[HSE12] monoclinic Pb2 Se1 Te1(110) in P2/m, 3.8 Å film: VBM depth below vacuum = 4.60 eV
[HSE] orthorhombic Ag3 As1 S4(100) in Pmn2_1, 11.6 Å film: VBM depth below vacuum = 6.37 eV
[BEEF-vdW] tetragonal Cd4 Mg1 Se5(100) in I-4, 4.8 Å film: VBM depth below vacuum = 6.04 eV
[LDA] rhombohedral I1 P1 Sr1 Zr1(11-20) in R3m, 8.1 Å film: VBM depth below vacuum = 2.71 eV
[HSE] Cs2OsCl5Br in I4mm, (100) surface, 10.9 Å film: VBM depth below vacuum = 6.23 eV
[r²SCAN] rhombohedral Al3 Ga1 In1 P5(11-20) in R3m, 7.8 Å film: VBM depth below vacuum = 5.81 eV
[vdW-DF3-opt1] BaCu2S2 in Pnma, (001) surface, 20.4 Å film: VBM depth below vacuum = 3.06 eV
[HSE12+SOC] KNaHg2Br6 in R-3, (11-20) surface, 7.1 Å film: VBM depth below vacuum = 7.65 eV
[HISS] ZrPd2O6 in P-31m, (11-20) surface, 7.6 Å film: VBM depth below vacuum = 8.31 eV
[MS1] Br6 Ca2 Mn1, neutral antisite Mn on the Ca sublattice in a sheet, 27-atom cell: VBM depth below vacuum = 6.68 eV
[GGA-PBEsol] baddeleyite-type ScOF(010), 7.7 Å film: VBM depth below vacuum = 3.85 eV
[HSEsol] InCrS3, Cl substituting for S (next to 1 Cr and 2 In) in a sheet, 1 in 12: VBM depth below vacuum = 6.13 eV